| formula | case | functional | remark | result |
|---|---|---|---|---|
| a-SiO2 functionalized with OH at 4.1 groups/nm² | Ta atom (in C6H18N3Ta; bonded to 3 N, and to 2 O of the surface) of the adsorbed product of the step O-H* + O-Ta(NMe2)4* → (O)2Ta(NMe2)3* + HNMe2 (earlier: Ta(NMe2)5 binds at O-H and loses NMe2 as HNMe2), at a coverage of 0.69/nm² | r²SCAN on r²SCAN+rVV10 geometries | one small patch, and a learned potential made the glass; the surface is metastable, as it has a lower form; the product may have lower forms | Bader effective charge of tantalum in the ground state 2.64 e; final-state Bader charge of Ta, including the core-hole charge 2.40 e; adsorbate Bader electron gain in the core-hole state (overstates charge transfer) 0.27 |
| bare θ-TaN(0001), ending in Ta | surface Ta atom (bonded to 3 N, and to O of the adsorbate; level with the adsorbate-free surface's top heavy atom; one of 2 alike) beside reacted HCOOH (split into CH2O (on Ta) and O (on Ta)), at a coverage of 1.12/nm² | r²SCAN on r²SCAN+rVV10 geometries | the surface is metastable, as it has a lower form; other products may be lower | Bader effective charge of tantalum in the ground state 1.15 e; final-state Bader charge of Ta, including the core-hole charge 0.55 e |
| clean Ta(110) surface | surface Ta atom (bonded to 10 Ta, and to 2 C and W of the adsorbate; level with the adsorbate-free surface's top heavy atom; one of 2 alike) beside the adsorbed product of the step W(CO)5* → W(CO)4* + CO* (earlier: W(CO)6 dissociates at its bond to CO), at a coverage of 0.81/nm² | r²SCAN on r²SCAN+rVV10 geometries | the product may have lower forms | Bader effective charge of tantalum in the ground state 0.66 e; final-state Bader charge of Ta, including the core-hole charge -0.12 e; peak-to-peak variation of the initial-state tantalum 4f7/2 shift among like atoms 0.34 eV |
| bare (110) face of GaAs | Ta atom (bonded to 5 Cl, and to As of the surface) of intact adsorbed TaCl5, at a coverage of 0.74/nm² | r²SCAN on r²SCAN+rVV10 geometries | - | Bader effective charge of tantalum in the ground state 2.40 e |